Computed values

According to r²SCAN+U+rVV10, MnIn₅Br₈ in R3m has a local magnetic moment on Mn of 4.39 Bohr magnetons.
According to DFT (r2SCAN), VCr₂Mn₃ in P4/mmm has a local magnetic moment on V of -2.07 Bohr magnetons and a local magnetic moment on Cr of -2.93 Bohr magnetons.
At the DFT (r2SCAN) level, ScCrNi₄ in F4̄3m shows a local magnetic moment on Cr of 3.52 Bohr magnetons and a local magnetic moment on Ni of 0.51 Bohr magnetons.
According to r²SCAN+rVV10, In2CrSe4 in Imma has a local magnetic moment on Cr of 3.36 Bohr magnetons.
According to DFT (r2SCAN), CrMn₂B₄ in Immm has a local magnetic moment on Cr of -1.20 Bohr magnetons and a local magnetic moment on Mn of 2.33 Bohr magnetons.
At the r²SCAN+rVV10 level, Rb₃CeSb₂Te₆ in C2/m shows a local magnetic moment on Ce of 1.05 Bohr magnetons.
According to DFT (r2SCAN), VNiPt4 in Cmmm has a local magnetic moment on Ni of 0.69 Bohr magnetons.
According to r²SCAN+rVV10, La₄RhTe₃ in P2/c has a local magnetic moment on Rh of -0.06 Bohr magnetons.
At the r²SCAN+rVV10 level, Ba2CoIr in R3m shows a local magnetic moment on Co of 1.73 Bohr magnetons and a local magnetic moment on Ir of 0.41 Bohr magnetons.
At the r²SCAN+U+rVV10 level, CoTcO4Cl in P-1 shows a local magnetic moment on Co of 2.57 Bohr magnetons and a local magnetic moment on Cl of 0.09 Bohr magnetons.
According to DFT (r2SCAN), Na₂CeCrSe₄ in P2/m has a local magnetic moment on Ce of 0.84 Bohr magnetons and a local magnetic moment on Cr of 3.22 Bohr magnetons.
According to DFT (r2SCAN), Fr₃RhF₇ in P4/mbm has a local magnetic moment on Rh of 0.58 Bohr magnetons.
According to r²SCAN+U, Cs2LiTi3F12 in R-3m has a local magnetic moment on Ti of 0.69 Bohr magnetons.
At the DFT (r2SCAN) level, Nb₃Cr₂Mn₇ in R3̄m shows a local magnetic moment on Cr of -2.58 Bohr magnetons.
At the DFT (r2SCAN) level, CrNi₅Sb in P4/mmm shows a local magnetic moment on Cr of 2.49 Bohr magnetons.
According to DFT (r2SCAN), YSc₅ in Cm has a local magnetic moment on Y of 0.32 Bohr magnetons.
According to DFT (r2SCAN), Sc6Sn2Si in P-62m has a local magnetic moment on Sn of -0.06 Bohr magnetons and a local magnetic moment on Si of -0.08 Bohr magnetons.
According to DFT (r2SCAN), CeBePuN3 in P21/m has a local magnetic moment on Ce of 0.64 Bohr magnetons and a local magnetic moment on Pu of 3.81 Bohr magnetons.
According to DFT (r2SCAN), NaCuZnF₆ in P3̄1c has a local magnetic moment on Cu of 1.21 Bohr magnetons and a local magnetic moment on F of 0.13 Bohr magnetons.
According to r²SCAN+rVV10, TaV3Te8 in P-6m2 has a local magnetic moment on Ta of 0.40 Bohr magnetons.
According to r²SCAN+U, Li₂FePuO₆ in R3 has a local magnetic moment on Fe of 3.91 Bohr magnetons and a local magnetic moment on Pu of 1.57 Bohr magnetons.
According to r²SCAN+rVV10, C₁₂H₂₄MnN₁₀O₈ in P1̄ has a local magnetic moment on Mn of 4.21 Bohr magnetons.
At the DFT (r2SCAN) level, MgTiAu2 in Pmmm shows a local magnetic moment on Ti of 0.78 Bohr magnetons.
According to r²SCAN+U, Na2BaPuCl8 in P2/m has a local magnetic moment on Pu of 3.87 Bohr magnetons.